When ScPt2Ag (P4/mmm) is calculated with DFT-r2SCAN, the D(E) averaged from about 0.2 eV below to about 0.2 eV above E_F is 0.164 states/eV per atom, the ⟨v_F⟩ is 5.658 10⁵ m/s, the arithmetic mean of the Voigt and Reuss shear moduli is 74.47 GPa, the aggregate Young's modulus Y (VRH) is 195.8 GPa, the c11 is 246.1 GPa and the c12 is 132.9 GPa. We ran r2SCAN+rVV10 on V2MoS6 (P-1) and found that its E_f is -1.00 eV atom⁻¹. We ran PBEsol+DMFT on MnAl2TiO6 (R3) (+1% biaxial strain parallel to (0001)) (remark: not the ground state) and found that its calculated energy band gap is 3.57 eV. We ran MVS on NbMn2Ga (Fm-3m) (nonmagnetic calculation) and found that its D(E) averaged from about 0.4 eV below to about 0.4 eV above E_F is 1.343 states/eV per atom.